Ge, substitutional Co dopant, at the measured lattice, charge 0, spin 1/2, about C3v symmetry, nucleus: Ge with 4 Ge at 2.44 to 2.45 Å, 6.17 Å from the atom with the most spin, mean of 3 alike
functional: HSE06 hybrid DFT
remark: may be spin-contaminated; the isotropic part lacks core polarization
⁷³Ge hyperfine principal value A1 (ordered by increasing magnitude): -8.93 MHz
principal HFCC A(⁷³Ge), intermediate in magnitude: -9.20 MHz
principal ⁷³Ge HFCC of greatest magnitude: -10.4 MHz

rutile GeO2, Ge-site Cr, charge -1, spin 3/2, about D2h symmetry, nucleus: Ge with 6 O at 1.86 to 1.94 Å, 3.41 Å from the atom with the most spin, mean of 4 alike
functional: HSE06 hybrid DFT
remark: the isotropic part lacks core polarization
⁷³Ge hyperfine principal value A1 (ordered by increasing magnitude): -1.43 MHz
principal HFCC A(⁷³Ge), intermediate in magnitude: -1.45 MHz
principal ⁷³Ge HFCC of greatest magnitude: -1.74 MHz

alpha-Al2O3, Ge-Cl pair (Ge_Al–Cl_O), charge -1, spin 1/2, about C1 symmetry, nucleus: Ge with 3 O at 2.01 to 2.10 Å and 1 Cl at 2.65 Å, part of the defect and with the most spin
functional: HSE06 hybrid DFT
remark: the isotropic part lacks core polarization
⁷³Ge hyperfine principal value A1 (ordered by increasing magnitude): -62.2 MHz
principal HFCC A(⁷³Ge), intermediate in magnitude: 67.5 MHz
principal ⁷³Ge HFCC of greatest magnitude: 67.5 MHz